Calculated properties

An O atom (bonded to 3 In and 1 Zn; 2.91 Å from the defect) at an O vacancy with one H 3.2 Å away (charge -1; as H on metal; the missing O was bonded to 3 In and 1 Ga; the metals nearest to the vacant site are Zn at 1.4 Å, In at 1.8 Å, In at 2.3 Å, Ga at 3.0 Å and Ga at 3.5 Å) in low-density amorphous InGaZnO4 (5.53 g/cm³) was studied in HSE06 on r²SCAN geometries (remark: such values missed their lab check; a learned potential made the glass; metals trap two of the electrons, and in HSE06 such forms are almost never as stable as charge +1; includes a lasting rearrangement of the glass), where its C_Q(¹⁷O) equals 3.76 MHz.
Within LAK on r²SCAN geometries, an O atom (bonded to 2 In and 1 Ga; 1.71 Å from the defect) at interstitial H (charge +1; as a hydroxyl; nearest metals In at 2.4 Å, In at 2.6 Å, Ga at 3.0 Å, In at 3.1 Å and In at 3.3 Å) in amorphous indium gallium zinc oxide with an atomic ratio of In:Ga:Zn = 3:2:1 (remark: such values missed their lab check; a learned potential made the glass) is found to have a C_Q(¹⁷O) of 1.38 MHz.
Within HSE06 ΔSCF, an O atom (bonded to 2 Si at 1.61 to 1.62 Å with an angle of 129°; 4.8 Å from the defect's centre; 6.1 Å into the amorphous SiO2 from the other interface) at interstitial H (charge -1; 5.2 Å into the amorphous SiO2 from the interface) in a stack of m-HfO2(001)/a-SiO2 heterostructure (remark: atoms' shifts narrowly missed their lab check; one small model of the interface) is found to have an O 1s CLS vs. the same atom with the defect absent of -0.54 eV.
Rh(acac)(CO)2 adsorbed on Rh(211) precovered with 1.7 acac per nm² (1.78 nm² cell, acac: acetylacetonate) was studied in r²SCAN+rVV10//rev-vdW-DF2 (remark: the same calculation in rev-vdW-DF2 missed its lab check on clean surfaces; an adsorbed state may be short-lived; the slab's lower magnetic state isn't used; it binds differently on the clean surface), where its coverage-induced change in adsorption energy from the clean surface (positive if weaker) equals 1.15 eV.
Within DD-RSH-CAM, a strontium-for-indium substitution (Sr_In) in cubic diindium trioxide (site 8a, first coordination shell 6 × O, average site–O distance 2.18 Å) (remark: a further charge may be stable; this method missed its lab check) is found to have a most positive stable charge of 1 e and a q_min (lowest stable charge state) of -1 e.
Within a mean-field microkinetic model on r²SCAN+rVV10//rev-vdW-DF2 (worse than guessing on published processes), thermal ALD growth of Mo on the Mo(111) surface by alternating Mo(η6-C6H5Et)2 and H2O pulses (doses: 10 Pa for 2 s then 100 Pa for 10 s, with 5 s purges, PhEt: ethylbenzene) (remark: this model missed its lab check; the precursor already loosens a ligand as it lands; the model has no sink for the precursor's carbon, so any that stays limits growth; saturation is unsure, as dense layers rebuild the surface; self-limited growth, with solid MoO2 favoured; growth that counts as self-limited may still rise with the dose) is found to have a net Mo GPC at 200 °C of 23 atoms/nm².
A free-standing (010) nanofilm (thickness 1.21 nm) of palladium monosilicide (space group No. 62) (decomposed using atomic-sphere projections, conduction along [100] at 300 K, film of 7 atomic planes) was studied in r²SCAN, where its fraction of the ballistic conductance carried by layer 1 from the top (Pd/Si) equals 17.9 %, its fraction of the ballistic conductance carried by layer 2 from the top (Pd/Si) equals 13.4 %, its fraction of the ballistic conductance carried by layer 3 from the top (Pd/Si) equals 12.4 % and its fraction of the ballistic conductance carried by layer 4 from the top (Pd/Si) equals 12.7 %.
Within r²SCAN ΔSCF on r²SCAN+rVV10 geometries, an O atom (bonded to H and O, and to Hf of the surface) of intact adsorbed H2O2 on monoclinic HfO2(001) hydroxylated to 7.6 bridged OH groups/nm² (surface coverage 0.95 nm⁻²) (remark: not checked against measurements) is found to have an initial-state contribution to the O 1s XPS shift relative to O bonded to H and O in the isolated H2O2 molecule of 1.49 eV.
Within harmonic transition-state theory on optB88-vdW//rev-vdW-DF2, SiH3Cl* dissociating to SiH2Cl* + H* on Co/Si-terminated CoSi(100) at 2.6 acac/nm² (1.56 nm² cell, acac: acetylacetonate) (remark: the same calculation in rev-vdW-DF2 missed its lab check on clean surfaces' barriers; the barrier may be too high, as the path starts above the reactants' lowest state) is found to have a log10(k_f/s⁻¹) at 200 °C of 8.5, a log10(k_f/s⁻¹) at 300 °C of 9.4, a log10(k_f/s⁻¹) at 400 °C of 10.0, a log10 of the backward rate constant in site⁻¹ s⁻¹ at 300 °C and unit coverages of 7.1 and a common logarithm of the reaction probability per surface collision from the gas phase at 300 °C, layer blocking not included of -2.6.
The band of the symmetric N-H stretch of hydrogen-bonded NH2 bonded to Si (one mode per cell) at the reacting site after the step N-H* + Ru(EtCp)(dmpd) → N-Ru(EtCp)* + Hdmpd (dmpd = 2,4-dimethylpentadienyl) on (0001) face of beta-Si3N4 carrying 6.0 NH2 sites and 6.0 NH sites per nm² (cell covering 1.5 square nanometres) was studied in GGA-PBEsol (remark: the product may have lower forms), where its average interatomic distance in the bonds that stretch equals 1.029 angstrom.
wurtzite CdS (P6₃mc) with an In-for-Cd substitution of 6.25%, 1.2×10²¹ per cm³ (without spin-orbit coupling, r2SCAN+rVV10 cell size and shape kept as before doping, periodically spaced neutral dopants) was studied in LAK on r²SCAN geometries (remark: not checked against measurements), where its Fermi energy above the conduction band edge for jellium doping of the pure host to the same electron density equals 1.286 eV.
Within rev-vdW-DF2, the band of the symmetric N-C stretch of CH3 bonded to N (mixed with the bend of OH bonded to two Al; rock of CH3 bonded to N; one mode per cell) at the reacting site before the step O-H* + O-SiMe2(NMe2)* → (O)2SiMe2* + HNMe2 (earlier: SiMe2(NMe2)2 binds at O-H and loses NMe2 as HNMe2) on hydroxylated α-Al2O3(0001) with a bridging OH density of 15.3 nm⁻² (cell covering 1.4 square nanometres) is found to have an average interatomic distance in the bonds that stretch of 1.461 angstrom.
Within RPBE on r²SCAN geometries, Mg on Rh's site in RhSi (space group Pnma) (rich limits set by the pure elements or spontaneous vacancies, ignoring other compounds) (remark: not checked against measurements) is found to have a solution energy of Mg under Rh-rich conditions, relative to bulk Mg of 1.94 eV and a solution energy of Mg under Si-rich conditions, relative to bulk Mg of 0.36 eV.
Within HSE, a pair made of the carbon self-interstitial and substitutional arsenic (C_i–As_C) in diamond (carbon) (charge 0, spin 1/2, about Cs symmetry, nucleus: C with 3 C at 1.40 to 1.45 Å and 1 As at 1.81 Å, 1.4 Å from the atom with the most spin) (remark: its atoms moved far from the named sites) is found to have a smallest-magnitude principal component of the carbon-13 HFC tensor of -27.7 MHz, an A(¹³C) principal value (second largest in magnitude) of -27.8 MHz, a ¹³C hyperfine tensor eigenvalue with the largest absolute value of -31.9 MHz and a core spin-polarisation contribution to the ¹³C Fermi contact term of 3.44 MHz.
An ordered monolayer of the thiol C2H6S (R-SH → RS* + ½ H2, R = ethyl) on pristine Pt(111) (surface density 5 molecules per nm², 1 in each cell) was studied in optB88-vdW on rev-vdW-DF2 geometries (remark: not checked against measurements), where its SAM formation energy per molecule vs the unfunctionalized surface and gas-phase precursor (negative if exothermic) equals -1.55 eV.
terbium-doped Hf0.5Zr0.5O2 in the polar Pca2_1 phase, Tb on 12.5% of cation sites with compensating V_O on 3.12% of O sites (cell relaxed to zero stress, single Hf14Zr14Tb4O62 SQS, lowest-energy polarization inversion path found with no imposed uniformity, 32 f.u.) was studied in GGA-PBEsol (remark: not checked against measurements), where its energy barrier for polarization reversal equals 63.3 meV per formula unit.
the reaction RuCp2(g) + 1/3 (CH3)3CNH2(g) → Ru(s) + 2 CpH(g) + 1/3 CH3CCH(g) + 1/3 HCN(g) was studied in RPBE//rev-vdW-DF2 (remark: this method missed its lab check, putting depositions too far uphill), where its Gibbs reaction energy at 300 °C, all gases at 1 bar each equals 0.04 eV.
The band of the Ge-Si stretch of Si bonded to three Cl and Ge (mixed with the symmetric Si-Cl stretch of Cl bonded to Si; skeletal bend at Si bonded to three Cl and Ge; one mode per cell) at the reacting site after the step SiCl2(g) + Cl* → SiCl3* (at a surface Ge atom next to Ge) on Cl/Si(001)-(2×1) (cell covering 2.4 square nanometres) was studied in GGA-PBEsol (remark: the product may have lower forms), where its average interatomic distance in the bonds that stretch equals 2.395 angstrom.
An O atom (bonded to 1 In and 2 Ga at 1.81 to 2.06 Å) in amorphous In-Ga oxide (In:Ga = 1:2) (defect-free, quenched sample 7) was studied in r²SCAN with semicore states (remark: such values missed their lab check; a learned potential made the glass), where its C_Q(¹⁷O) equals 5.39 MHz.
Within r²SCAN molecular dynamics, a lattice N atom given an initial recoil energy in gallium mononitride (space group No. 186) (B4 (wurtzite) structure, knock-on atom with 4 bonds to Ga, 192-atom box at 0 K, impulse about 3° from directly away from one first neighbour and 68° from directly towards a first neighbour, at 107° to the c axis, N atom at forward distance 4.3 Å and lateral offset 1.4 Å, one simulation with 17.2 eV initial kinetic energy) is found to have a primary knock-on atom (PKA) kinetic energy E_k at a simulation time of 2.92 fs of 16.04 eV, a primary knock-on atom (PKA) kinetic energy E_k at a simulation time of 3.66 fs of 15.58 eV, a primary knock-on atom (PKA) kinetic energy E_k at a simulation time of 5.14 fs of 14.62 eV, a primary knock-on atom (PKA) kinetic energy E_k at a simulation time of 8.24 fs of 12.40 eV, a primary knock-on atom (PKA) kinetic energy E_k at a simulation time of 11.57 fs of 9.35 eV and a primary knock-on atom (PKA) kinetic energy E_k at a simulation time of 17.44 fs of 6.11 eV.
Ga on Pd's site in amorphous Pd80Si20 (mean over sites) was studied in r²SCAN (remark: not checked against measurements; a learned potential made the glass; only 1 site gave a value; sites were chosen for an easy hop of the host's atom), where its defect-pair binding energy with a neighbouring V_Pd (positive: attractive, negative: repulsive) equals 0.02 eV.
Within PBEsol on rescaled r²SCAN geometries, migration of the fluorine interstitial in cobalt disilicide (space group No. 225) (remark: not checked against measurements; reaching this path from the most stable site may cost more) is found to have an activation barrier for 3D migration neglecting zero-point vibrational energy of 1.42 eV and an activation energy for three-dimensional migration including r2SCAN zero-point energy of 1.41 eV.
An O atom (bonded to 2 Ge at 1.75 Å with an angle of 123°; 3.7 Å from the defect's centre; 1.8 Å into the amorphous GeO2 from the interface) at a Ge dangling bond (backed by three Ge) (charge 0; spin moment 1 μB; at the interface) in a stack of GeO2 on Ge(001) (model 2) was studied in HSE06 ΔSCF (remark: atoms' shifts narrowly missed their lab check; one small model of the interface; the mean of any spin-split line), where its O 1s CLS vs. the same atom with the defect absent equals -0.12 eV.
A nickel-for-aluminum substitution (Ni_Al) in wurtzite aluminium nitride (charge -2, spin 1/2, about Cs symmetry, nucleus: N with 3 Al at 1.81 to 1.83 Å and 1 Ni at 2.07 Å, 2.07 Å from the atom with the most spin, mean of 2 alike) was studied in PBEsol on HSE06 geometries (remark: the sign means little, as η is near 1), where its ¹⁴N nuclear quadrupole coupling constant equals 0.63 MHz.
MgZnO2:Mo (space group Pmc2₁) with Mo substituting 6.25% of Mg, [Mo_Mg] = 1.3×10²¹ cm⁻³ (ordered alloy, periodic array of neutral dopants, at the undoped r2SCAN lattice, site symmetry 1, no spin-orbit coupling) was studied in LAK on r²SCAN geometries (remark: the same calculation in HSE06 missed its lab check; another form is close in energy, and other methods may prefer it), where its optical effective mass along a of the undoped host in the rigid-band approximation at the same electron concentration equals 0.496 m₀, its optical effective mass along b of the undoped host in the rigid-band approximation at the same electron concentration equals 0.514 m₀ and its optical effective mass for E ∥ c (pure host, rigid bands, equal electron count) equals 0.505 m₀.
A Zn atom (bonded to 4 O; 3.19 Å from the defect) at an O vacancy holding one H (charge -1; as H on metal; the missing O was bonded to 2 In and 2 Zn; nearest metals Zn at 1.8 Å, In at 2.3 Å, In at 2.4 Å, Zn at 2.7 Å and Zn at 3.6 Å) in indium zinc oxide (amorphous, 1 In per 5 Zn) was studied in r²SCAN (remark: such values missed their lab check; a learned potential made the glass; it may ionize in a larger cell; metals trap two of the electrons, and in HSE06 such forms are almost never as stable as charge +1), where its electric quadrupole interaction constant C_Q(⁶⁷Zn) equals -18.1 MHz and its asymmetry η_Q of the quadrupole coupling tensor equals 0.46.
the dissociation of adsorbed SiCl3I to adsorbed SiCl2I and Cl on Sc/Si-terminated ScSi(010) (unit cell with c < a < b) was studied in harmonic transition-state theory on optB88-vdW//rev-vdW-DF2 (remark: the same calculation in rev-vdW-DF2 missed its lab check on barriers; it probably has a faster way to split; only an estimate, as no saddle converged; a reactant or product has no intact minimum), where its log10 of the backward rate constant in site⁻¹ s⁻¹ at 300 °C and unit coverages equals -25.0.
Within HSE06 on r²SCAN+rVV10 geometries, 2H-phase WSe2 (P63/mmc) with 2.08% S-for-Se substitution (dopant concentration 6.7×10²⁰ cm⁻³) (layered bulk crystal, periodic neutral dopants, pristine r2SCAN+rVV10 cell, no SOC) (remark: not checked against measurements) is found to have a CB velocity ratio (doped/undoped, corrected for zone folding, at the E_F expected for 1 e⁻ per dopant) of 0.99, an unfolded CB spectral weight at E_F assuming 1 e⁻ per dopant of 100 %, a S character of the conduction band at the Fermi level corresponding to one electron per dopant of 0.4 % and a percentage contribution of the replaced atom to the undoped conduction band, at the level it would fill to if each dopant gave one electron of 0.5 %.
An In atom (with a share of the trapped electrons; neighbours O at 2.15, 2.17, 2.35 and 2.47 Å; nearest metal Zn at 2.82 Å; 6.72 Å from the defect) at interstitial H (charge -1; as a hydroxyl; nearest metals Zn at 2.5 Å, In at 2.5 Å, Zn at 2.5 Å, In at 2.9 Å and Zn at 3.1 Å) in indium zinc oxide (amorphous, 2 In per 1 Zn) was studied in r²SCAN (remark: not checked against measurements; a learned potential made the glass; it may ionize in a larger cell; metals trap two of the electrons, and in HSE06 such forms are almost never as stable as charge +1; without the cell's charged background, about 0.2 eV higher per unit of positive charge; with the core hole its sign may differ), where its In 1s binding energy shift without final-state effects, relative to the In average in the defect-free film equals 0.17 eV and its initial-state chemical shift of the In 1s XPS binding energy from the same atom's defect-free value equals -0.04 eV.
A pair made of a missing carbon atom and an aluminum-for-silicon substitution (v_C–Al_Si) in β-carborundum (3C polytype, charge 0, spin 1/2, about Cs symmetry, nucleus: Al with 3 C at 1.96 to 1.97 Å, part of the defect, 3.1 Å from the atom with the most spin) was studied in HSE (remark: the isotropic part lacks core polarization), where its ²⁷Al isotropic hyperfine coupling constant equals -13.9 MHz and its ²⁷Al anisotropic hyperfine constant b (A∥ = a + 2b) equals 1.29 MHz.
An ordered monolayer of the carboxylic acid C5H10O2 (R-COOH → RCOO* + H*, R = butyl, H* on a surface anion) on rutile GeO2, clean (110) surface (surface density 3.74 molecules per nm², 2 in each cell) was studied in BEEF-vdW on rev-vdW-DF2 geometries (remark: not checked against measurements; sensitive to the slab's thickness), where its SAM formation energy per molecule vs the unfunctionalized surface and gas-phase precursor (negative if exothermic) equals -1.68 eV.
Within HSE, a pair made of a zirconium-for-yttrium substitution and a germanium-for-yttrium substitution (Zr_Y–Ge_Y) in cubic yttrium sesquioxide (space group No. 206) (minimum-energy configuration at every charge state) (remark: not checked against measurements) is found to have a relaxation volume for q = -1, E_F at the VBM of 1.5 Å³ and a relaxation volume for q = -1, E_F at the CBM of -3.2 Å³.